{"compound": "gas-phase oxidative addition Ru(Me-amd)2(CO) + CH4 → RuH(Me-amd)2(CH3)(CO)", "system": "Me-amd: N,N'-dimethylacetamidinate", "method": "PW6B95-D3(BJ)//ωB97X-D3(BJ)", "remark": "the same calculation in ωB97M-V missed its lab check on transition metals' reaction enthalpies; a species has a lower, rearranged form; the path may end in a higher isomer of the product", "H(products) − H(reactants) at 298 K [kJ/mol]": 90.6}
{"compound": "the gas-phase ligand exchange RuH3Cl + SiH4 → RuH4 + SiH3Cl", "method": "PW6B95-D3(BJ)//ωB97X-D3(BJ)", "remark": "not checked against measurements; a species has a lower, rearranged form; a species is a high-lying singlet, not what would really form", "H(products) − H(reactants) at 298 K [kJ/mol]": -14.7}
{"compound": "vapor-phase conversion of WH3(O)Cl and SiH4 into WH4(O) and SiH3Cl by exchange of ligands", "method": "PBE0-D3(BJ)//ωB97X-D3(BJ)", "remark": "not checked against measurements", "H(products) − H(reactants) at 298 K [kJ/mol]": 109.5}
{"compound": "the gas-phase ligand exchange TaH2Cl3 + BH3 → TaH3Cl2 + BH2Cl", "method": "PW6B95-D3(BJ)//ωB97X-D3(BJ)", "remark": "not checked against measurements", "H(products) − H(reactants) at 298 K [kJ/mol]": 53.2}
{"compound": "Sb(N(CH3)2)3(g) + HCOOH(g) → Sb(N(CH3)2)2(HCOO)(g) + HN(CH3)2(g)", "method": "PW6B95-D3(BJ)//ωB97X-D3(BJ)", "H(products) − H(reactants) at 298 K [kJ/mol]": -52.9}
{"compound": "gas-phase proton-transfer reaction Al(CH3)3 + HBr → Al(CH3)2Br + CH4", "method": "PBE0-D3(BJ)//ωB97X-D3(BJ)", "H(products) − H(reactants) at 298 K [kJ/mol]": -173.8}
{"compound": "gas-phase insertion MoH2(EtCp)2 + SiF2 → MoH(SiHF2)(EtCp)2", "method": "PW6B95-D3(BJ)//ωB97X-D3(BJ)", "remark": "the same calculation in ωB97M-V missed its lab check on transition metals' reaction enthalpies", "H(products) − H(reactants) at 298 K [kJ/mol]": -209.9}
{"compound": "the gas-phase oxidative addition TaHCp2 + SiH4 → TaH2(SiH3)Cp2", "method": "PW6B95-D3(BJ)//ωB97X-D3(BJ)", "remark": "the same calculation in ωB97M-V missed its lab check on transition metals' reaction enthalpies; strong spin-orbit coupling is left out", "H(products) − H(reactants) at 298 K [kJ/mol]": -155.9}
{"compound": "gas-phase reaction IrI3 + NH3 → IrI2(NH2) + HI", "method": "CCSD(T)//PBE0-D3(BJ)", "remark": "not checked against measurements; a ground state's spin is unsure; the program warned about an electronic state", "molar enthalpy of reaction, Δ_rH_m, at 298 K [kJ/mol]": 40.2}
{"compound": "Ru(cymene)(chd) + CH3 → Ru(cyclo[C(C(CH3)2)CHCHC(CH3)CHCH])(chd) + CH4 in the gas phase", "system": "chd: 1,3-cyclohexadiene, cymene: p-cymene", "method": "r2SCAN-D4//ωB97X-D3(BJ)", "remark": "the same calculation in ωB97M-V missed its lab check on transition metals' reaction enthalpies", "H(products) − H(reactants) at 298 K [kJ/mol]": -78.7}
{"compound": "vapor-phase conversion of WCl6 and GeH4 into WHCl5 and GeH3Cl by exchange of ligands", "method": "r2SCAN-D4//ωB97X-D3(BJ)", "remark": "not checked against measurements", "H(products) − H(reactants) at 298 K [kJ/mol]": 37.9}
{"compound": "the gas-phase insertion WOCl4 + GeH2 → WO(GeH2Cl)Cl3", "method": "ωB97M-V//ωB97X-D3(BJ)", "remark": "this method missed its lab check on transition metals' reaction enthalpies", "H(products) − H(reactants) at 298 K [kJ/mol]": -175.3, "reaction Gibbs energy Δ_rG at 100 °C and 1 bar [kJ/mol]": -121.0, "reaction Gibbs energy Δ_rG at 200 °C and 1 bar [kJ/mol]": -105.9, "reaction Gibbs energy Δ_rG at 300 °C and 1 bar [kJ/mol]": -90.8, "reaction Gibbs energy Δ_rG at 400 °C and 1 bar [kJ/mol]": -75.7}